With DFT-PBEsol, we obtain for In5ReCe [P4/mmm, no. 123] (remark: doubtful) a DOS within ~0.2 eV of E_F of 1.198 states/eV per atom, a spin polarization P close to the Fermi level of 40.14 % and a highest spin magnetic moment among all atomic sites of 0.539 μ_B.
With DFT-PBEsol, we obtain for ScNbNi4Al2 [P-6m2] a DOS within ~0.2 eV of E_F of 0.775 states/eV per atom, a G_Hill of 63.65 GPa, a Young's modulus (Voigt–Reuss–Hill average) of 168.2 GPa, a C11 of 260.3 GPa, a C12 of 121.1 GPa and a C13 of 102.7 GPa.
With optB88-vdW, we obtain for SnCuAu2 [Fm-3m, no. 225] (at a pressure of 4 GPa) a DOS within ~0.2 eV of E_F of 0.263 states/eV per atom and a mean carrier speed at the Fermi energy of 8.992 10⁵ m/s.
With r2SCAN+rVV10, we obtain for CSe2 [P-3m1, no. 164] a DOS within ~0.2 eV of E_F of 0.569 states/eV per atom, a mean carrier speed at the Fermi energy of 6.227 10⁵ m/s and a relative total energy (Pbcn phase taken as zero) of 756.0 meV atom⁻¹.
Calculations on Sc5Co [C2/m] (+1% biaxial strain in the (001) plane) with DFT-r2SCAN yield a DOS within ~0.2 eV of E_F of 1.202 states/eV per atom, an energy relative to the unstrained structure of 1.561 meV atom⁻¹ and a ⟨σ_∥⟩ (tension positive) of 1.290 GPa.
Calculations on Ta5CN4 [R-3m, no. 166] with DFT (LDA) (remark: doubtful) yield a DOS within ~0.2 eV of E_F of 0.409 states/eV per atom.
Calculations on W2B [I4/mcm, no. 140] (at a pressure of 6 GPa) with DFT (LDA) yield a DOS within ~0.2 eV of E_F of 0.582 states/eV per atom.
Calculations on Al4Ni2CoIr [Amm2, no. 38] with OFR2 yield a DOS within ~0.2 eV of E_F of 0.394 states/eV per atom, a spin polarization P close to the Fermi level of -6.92 % and a highest spin magnetic moment among all atomic sites of 0.654 μ_B.